t-HfO2 (101) slab in vacuum (P42/nmc, 5 cation layers), indexed with a = 3.6 Å, b = 3.6 Å, c = 5.2 Å, 4 × (O → 2 F) per 45 Å² surface cell on each side; r2SCAN+rVV10 (remark: not checked against measurements; it may have no barrier to the lower form; only metastable; the k-mesh can miss a band edge); ionisation energy (mean of both faces): 8.40 eV; E_vac − E_CBM averaged over both faces: 3.56 eV
bare Pt(111), ordered monolayer of the phosphonic acid C11H23O3P (R-PO(OH)2 → RPO3H* + ½ H2, R = undec-10-enyl), 5 molecules per nm², 1 per cell; BEEF-vdW on rev-vdW-DF2 geometries (remark: not checked against measurements); bare-substrate work function: 5.92 eV
missing O atom near the interface of Al-doped HfO2/SiO2 on an Si(001) substrate, 0.5 Å into the amorphous SiO2 from interface 2, the first interface of SiO2 with HfO2; DFT (r2SCAN) (remark: one site in one model; shallow levels aren't counted); most stable charge state over the full Si bandgap: 0.00 e
a-InGaO (In:Ga = 1:1), O atom (neighbours In at 2.06 Å (which has 5 O), In at 2.10 Å (5 O), In at 2.17 Å (5 O); 2.94 Å from the defect) at interstitial H (charge -1; as H on metal; nearest metals In at 1.8 Å, In at 2.0 Å, Ga at 3.1 Å, Ga at 3.5 Å and Ga at 3.7 Å); DFT (r2SCAN) (remark: not checked against measurements; a learned potential made the glass; usually not the lowest form at this charge; without the cell's charged background, about 0.2 eV higher per unit of positive charge; with the core hole its sign may differ); initial-state chemical shift of the O 1s binding energy from its mean in the defect-free film: 0.03 eV; O 1s binding energy shift in the initial-state approximation, relative to the same atom without the defect: -0.72 eV